First-principles data

- NbW5Mo4 intermetallic (#123): MACE-MPA-0 (machine-learned potential) ΔEf -0.03 eV per atom